Calculated properties

Compound	Symmetry	System	Functional	Remark	Result
hexagonal VRe4N3	P-6m2, No. 187	-	r²SCAN, with independent particles	-	extinction coefficient k of the film at 365 nm 2.79; film n at 365 nm 3.90
hexagonal Ti4P3S	P6_3/mmc, No. 194	-	r2SCAN	the magnetic order is undecided	maximum local magnetic moment 0.40 Bohr magnetons; magnetization 0.12 T; magnitude of the spin polarization at the Fermi level 1 %; energy gain of the FM state over the most stable alternative spin configuration 2 meV per magnetic atom
tetragonal MnMoO4	I4_1/a, No. 88	-	r²SCAN+U	-	theoretical minimum direct band gap 2.56 eV
orthorhombic Ni2Si	Pnma, No. 62	-	G0W0@r²SCAN	-	hot-electron lifetime at 2 eV (G0W0) 7.5 fs; electron IMFP at 2 eV (G0W0) 3.8 nm; electron IMFP at 5 eV (G0W0) 1.6 nm; τh at 2 eV (G₀W₀) 5.0 fs; hole λ_inel (2 eV, G₀W₀) 0.5 nm
cubic HgFe2O4	Fd-3m, No. 227	temperature: 300, grain: 50	Boltzmann equation in r²SCAN+U	without scattering by spins	directionally averaged κL at 300 K (BTE, r2SCAN+U) 3.64 W/mK; lowest directional κL at 300 K (r2SCAN+U, phonon BTE) 3.64 W/mK; r2SCAN+U Boltzmann-transport phonon thermal conductivity anisotropy factor (highest/lowest direction) at T = 300 K 1.00; mean phonon thermal conductivity κph at 300 K and 50 nm grain size calculated using r2SCAN with a Hubbard U correction 2.7 W/mK
Be2ThB2O7	Pmn21	-	r²SCAN+rVV10	-	B0 194 GPa
cubic Ta3Sb	Pm-3n, No. 223	-	PBEsol	-	ΔEf -0.15 eV/atom
Ni2GeO4	Pnma	-	r²SCAN+U	-	density ρ 5.65 g/cm3; energy relative to competing phases 48 meV/atom